First-principles data

## H-terminated Si(111) with an additional 10.4 H per nm², recoil ejection of H from the surface, kick along the outward normal to the H atom, which has 1 H-Si bond to the surface and is outermost, 1.15 nm² cell at 0 K, one trajectory after a recoil of 3.809 eV
r²SCAN molecular dynamics results
force pulling the H back (at 2.11 fs): 3.06 eV/Å
force pulling the H back (at 4.92 fs): 2.43 eV/Å
force pulling the H back (at 9.26 fs): 0.76 eV/Å
force pulling the H back (at 14.45 fs): 0.36 eV/Å